r²SCAN-D4//ωB97X-D3(BJ) run on NCO⁻ formation from In(NCO)2 by gas-phase DEA with loss of neutral In(NCO) (remark: not checked against measurements) finished: thermochemical threshold Eth(0 K) = -1.53 eV
r²SCAN+rVV10 run on β-Si3N4(0001) with 6.0 NH2 and 6.0 NH per nm², reaction N-SiCl3* + NH3 → N-SiCl2(NH2)* + HCl (co-reactant's ligand exchange; following N-H* + SiCl4 → N-SiCl3* + HCl; the grafted Si is bonded to one NH of the surface), 1.50 nm² cell (remark: not checked against measurements) finished: energy of adsorption before reaction, with negative values for bound states = -0.36 eV, reaction energy after desorption of the gaseous product, relative to the separated reactants = 0.29 eV, reaction energy to the adsorbed product state, referenced to the separated reactants, before desorption = -0.85 eV, desorption energy of the volatile product = 1.14 eV
HSE06 (partly with r²SCAN force constants) + T-matrix and Boltzmann transport run on wurtzite ZnO (P63mc), As on O's site, neutral, 1 unpaired electron, 1e20 defects/cm³, averaged over directions (remark: the same calculation in r2SCAN missed its lab check; leaves out scattering by the defect's spin or reorientation) finished: 300 K lattice thermal conductivity with phonon MFPs boundary-limited to 20 nm = 8.22 W/m-K, 300 K lattice thermal conductivity with phonon MFPs boundary-limited to 100 nm = 13.2 W/m-K, 300 K lattice thermal conductivity with phonon MFPs boundary-limited to 1000 nm = 18.2 W/m-K
transition-state theory with Eckart tunneling on r²SCAN-D4//ωB97X-D3(BJ) run on ligand-exchange pathway from MoF5 + SiH2Cl2 to MoClF4 + SiH2ClF in the gas phase (remark: not checked against measurements) finished: common logarithm of the high-pressure limiting rate coefficient in cm³ molecule⁻¹ s⁻¹ at 100 °C = -16.9, common logarithm of the high-pressure limiting rate coefficient in cm³ molecule⁻¹ s⁻¹ at 200 °C = -16.5, common logarithm of the high-pressure limiting rate coefficient in cm³ molecule⁻¹ s⁻¹ at 300 °C = -16.3, common logarithm of the high-pressure limiting rate coefficient in cm³ molecule⁻¹ s⁻¹ at 400 °C = -16.0
r²SCAN run on low quartz (SiO2), C_O, most stable configuration of each charge state (remark: not checked against measurements) finished: trace of the relaxation volume tensor for q = -1, EF at the VBM = 9.7 Å^3, V_rel (q = -1, EF = CBM) = -5.2 Å^3
r²SCAN ΔSCF on HSE06 geometries run on all-amorphous Al2O3-on-InGa3Zn2O8 stack, In atom (bonded to 5 O at 2.03 to 2.31 Å; 3.1 Å from the defect's centre; 2.4 Å into the amorphous InGa3Zn2O8 from the interface) at an O vacancy with added 2 H (charge +4; 0.7 Å into the amorphous InGa3Zn2O8 from the interface) in a stack (remark: atoms' shifts narrowly missed their lab check; one small model of the interface; includes a wider rearrangement of the stack; the passivant doesn't stay bonded at the defect) finished: ΔEB(In 3d) referenced to the average line position inside the a-InGa3Zn2O8 layer without the defect = 0.89 eV
rev-vdW-DF2 run on substitutional P atom in the top layer of Ru(0001) (remark: this method missed its lab check on pure metals) finished: ΔE_sub (P from PH3(g) − 3/2 H2(g), Ru to Ru(s)) = -1.70 eV, segregation energy relative to the equivalent site 4.2 Å below the surface (negative if this site is favored) = -1.96 eV
r²SCAN on HSE06 geometries run on sinoite (Si2N2O), H_i–B_Si center, charge -1, spin 1/2, about C1 symmetry, nucleus: N with 3 Si at 1.72 Å, 2.63 Å from the atom with the most spin (remark: this charge is never the stable one) finished: e²Qq/h (¹⁴N) = -2.17 MHz, Voronoi spin population of the atom = 0.029 electrons
DFT-LDA run on wurtzite AlN with 8.33% Li and 16.7% Hf on the cation sublattice, 0 GPa, Al36Hf8Li4N48 quasirandom supercell, single configuration (remark: the same calculation in HSE06 missed its lab check) finished: calculated bandgap energy (counting any defect levels) = 1.6 eV
HSE run on 4H-SiC, Si_i, net spin moment: 1 μB for charge +3, 0 μB for charge +2 (remark: one charge is never the lowest (negative U)) finished: total mass-weighted distortion ΔQ (+3/+2) = 0.67 amu^½ Å, ΔR_max between charge states +3 and +2 = 0.05 Å
r²SCAN+rVV10 run on shorted BaTiO3-based FeCAP (P4mm phase, (001) orientation) with Cr(001) electrodes, 16 cation planes thick, ending in TiO2 below and BaO above, bcc Cr strained to fit the film, single domain, polarized away from the top interface, reached by spontaneous reversal from the opposite polarity, planes counted from the interface that the polarization points away from (remark: not checked against measurements) finished: layer-projected DOS at the Fermi energy, cation layer 7 = 0.0037 per eV per cation, layer-projected DOS at the Fermi energy, cation layer 8 = 0.23 per eV per cation, layer-projected DOS at the Fermi energy, cation layer 9 = 0.0026 per eV per cation, layer-projected DOS at the Fermi energy, cation layer 10 = 0.18 per eV per cation, layer-projected DOS at the Fermi energy, cation layer 11 = 0.0022 per eV per cation, layer-projected DOS at the Fermi energy, cation layer 12 = 0.17 per eV per cation
HSE run on monoclinic HfO2 (P21/c), Nb_Hf, charge -1, spin 1, about C1 symmetry, nucleus: O with 3 Hf at 2.13 to 2.21 Å and 1 Nb at 2.22 Å, 2.22 Å from the atom with the most spin finished: a_iso(¹⁷O) = 1.50 MHz, axial component of the ¹⁷O hyperfine tensor, (A∥ − A_iso)/2 = -1.64 MHz, ¹⁷O nuclear quadrupole coupling e²Qq/h = -0.78 MHz, EFG asymmetry (Vxx − Vyy)/Vzz = 0.13, Voronoi spin population of the atom = 0.062 electrons, p-orbital spin population in the atom's PAW sphere = 0.011 electrons
r²SCAN ΔSCF on r²SCAN+rVV10 geometries run on clean RuAl(110) slab, surface Ru atom (bonded to H, 6 Al and 4 Ru, and to C of the adsorbate; level with the adsorbate-free surface's top heavy atom) beside reacted HfCp(NMe2)3 (split into C11H22HfN3 (on Al and Ru) and H (on Ru)), adsorbate coverage of 1.00 per nm² (remark: its lab check passed, but had no case like this; its calibration, in a metal, may not carry over; other products may be lower) finished: Ru 3d5/2 binding energy (referenced to the Fermi level, calibrated to one measured line) = 278.64 eV
LC-ωPBE-D3(BJ)/SMD//B3LYP-D4 run on aqueous cleavage of the Si-Ge bond of Si(OSiH3)(GeH3)2-GeH3 (a cluster model of SiGe under its native oxide) by water, alternative associative route rather than the lowest found, in neat water with 3 additional explicit waters (remark: this method missed its lab check; ωB97M-V's barriers for Ge and SiGe are far above those from measured etch rates) finished: overall free-energy barrier ΔG‡ (25 °C, largest climb from the reactants or any earlier minimum) = 106.1 kJ mol⁻¹
rev-vdW-DF2//r²SCAN+rVV10 run on phenol adsorbed on hydroxylated anatase TiO2(001), with 4.7 terminal OH per nm², molecular adsorption, coverage 0.78 nm⁻² (remark: not checked against measurements; the real surface's reconstruction is left out) finished: adsorption energy (negative if bound) = -0.86 eV
r²SCAN run on InGaZnO4 (P2/m), interstitial F next to interstitial H, Ga and Zn ordered in rows, charge 0 (remark: such values missed their lab check) finished: initial-state ΔEB(O 1s), defective minus perfect crystal, for a single atom 3.0 Å from the defect centre (highest signed value of 3 site types there) = 0.08 eV, ΔEB(O 1s) w.r.t. perfect bulk (initial-state approx., 1 atom, 3.3 Å from defect center) = -0.02 eV, ΔEB(O 1s) w.r.t. perfect bulk (initial-state approx., 1 atom, 3.4 Å from defect center) = 0.05 eV, ΔEB(O 1s) w.r.t. perfect bulk (initial-state approx., 1 atom, 5.1 Å from defect center) = -0.45 eV, ΔEB(O 1s) w.r.t. perfect bulk (initial-state approx., 1 atom, 5.3 Å from defect center) = -0.38 eV
r²SCAN run on orthorhombic (oIII, Pca2_1) Hf0.25Zr0.75O2 with 4.69% of its oxygen sites left vacant without charge compensation, unstressed, one Zr24Hf8O61 SQS, uniform polarization inversion, polar → tetragonal → reversed polar (remark: the same calculation in r2SCAN+rVV10 missed its lab check; real films switch at far lower fields) finished: intrinsic switching field from the maximum slope of the energy path, forward = 12.4 MV/cm, homogeneous-switching coercive field from the path's steepest slope, backward = 12.4 MV/cm
r²SCAN+rVV10 run on GaF3(01-12) surface at a six-coordinate site, reaction Ga* + 3 F* + Hacac(g) → Ga vacancy + GaF2(acac)(g) + HF(g) at a top Ga atom (originally bonded to 6 F), periodic surface cell, 2.01 nm² in area (remark: this method missed its lab check on which materials etch) finished: energy of the overall reaction per atom removed = 3.57 eV
rev-vdW-DF2 run on free-standing InSe monolayer with Ni at the Se site (remark: the same atoms are lower as another defect; a lower bound, as the guest's own compounds aren't counted; not checked against measurements) finished: E^f(q = 0) at the In-rich limit, Ni chemical potential set by bulk fcc Ni = 2.25 eV, E^f(q = 0) at the Se-rich limit, Ni chemical potential set by bulk fcc Ni = 3.14 eV
rev-vdW-DF2 run on MoCl on Si/Mo(321) at an Si precoverage of 16.2 atoms/nm², slab area 1.11 × 10⁻¹⁴ cm² per cell finished: d(Mo_ads–Si_surf), shortest = 2.46 Å, minimum Mo-Mo bond length between adsorbate and surface = 3.31 Å, intra-adsorbate Mo–Cl bond length = 2.32 Å
PBEsol + Landauer transport run on Σ21 (4-21)[11-2] symmetric tilt grain boundary in bcc Ta (remark: the same calculation in r2SCAN missed its lab check) finished: specific resistance (resistance × area) = 0.660 fΩ m², electron reflection coefficient R (mean) = 54.1 %, areal Landauer conductance = 0.8185 ×10¹⁵ S/m²
LC-ωPBE-D3(BJ)/SMD//B3LYP-D4 run on aqueous cleavage of the Si-N bond of Si(SiH3)(NH2)2-NHSiH3 (a cluster model of silicon-rich nitride) by HF2⁻, microsolvated by 3 extra waters, 1 mol/L etchant, associative route (remark: this method missed its lab check; the change with temperature is unreliable; probably overstates the barrier, as another protonated group would leave first; ωB97M-V's Si-N barriers are far below those from measured etch rates) finished: per-bond log10 TST rate (rate in s⁻¹) for 1 M etchant at T = 80 °C = 1.0
CCSD(T)//ωB97X-D3(BJ) run on gas-phase dissociative electron attachment e⁻ + Si(iBu)F2 → Si(iBu)F⁻ + F (remark: not checked against measurements) finished: thermochemical threshold Eth(0 K) = 4.70 eV
rev-vdW-DF2 run on C2* decomposition to 2 C* over CoSi2(111) with Si termination (remark: the saddle has no imaginary mode on a rigid slab; the barrier may be too low, as DFT didn't follow the whole path) finished: transition-state C–C bond length for the bond being broken = 2.42 Å, net atomic Bader charges summed over the adsorbate in the transition state = -3.30 e, ZPE correction to the forward barrier = -0.05 eV